[r²SCAN] β-Si3N4(0001) slab carrying 6.0 OH and 6.0 NH per square nanometer, one impact of a neutral 50 eV Ar atom, incident along the normal, on a line that passes 1.51 Å from H 1.1 Å above the top and 0.44 Å from H 0.5 Å above the top, slab at 0 K (remark: not checked against measurements; a longer run might end differently; one trajectory, not a mean): lasting energy change (of the relaxed slab and whatever left it, at rest, over the untouched slab and the free projectile) = 4.57 eV
[r2SCAN+rVV10 on r2SCAN geometries] adsorbate-free buckled-dimer Si(100)-p(2×2) surface, one impact of a neutral 35 eV Ar atom, incident along the normal, aimed at a point 0.1 Å from the highest Si atom, on a line that passes 0.10 Å from Si at the top and 1.82 Å from Si 1.4 Å below the top, slab at 0 K (remark: not checked against measurements; the slab is thin for this impact; not converged with the k-mesh; one trajectory, not a mean): lasting energy change (of the relaxed slab and whatever left it, at rest, over the untouched slab and the free projectile) = 5.79 eV